diamond cubic Si (space group Fd-3m), B on Si's site next to Sb on Si's site, charge 0, C3v symmetry by RPBE at r2SCAN's lattice → mean distance from B to 3 Si neighbours (for the defect's B, 64-site cell, one k-point) 2.073 Å
4H-silicon carbide (space group No. 186), pair made of a B atom occupying a C lattice site and a F atom occupying a C lattice site, 4H polytype, charge +2, Cs symmetry by RPBE at r2SCAN's lattice → mean distance from B to 3 Si neighbours (for the defect's B) 1.888 Å, bond length F-Si (at the defect) 1.925 Å